First-principles data

Within DFT (r2SCAN), Tb<sub>2</sub>ReC<sub>2</sub> (#62) is found to have a states at the Fermi level of 0.37 per eV per atom.
Within r2SCAN+rVV10, Bi<sub>9</sub>Sb (#8) is found to have a states at the Fermi level of 0.062 per eV per atom.
SrZrRh (#129) was studied in DFT (r2SCAN), where its states at the Fermi level equals 1.07 per eV per atom.
Li<sub>4</sub>NbO<sub>4</sub> (#87) was studied in DFT (r2SCAN), where its states at the Fermi level equals 0.030 per eV per atom.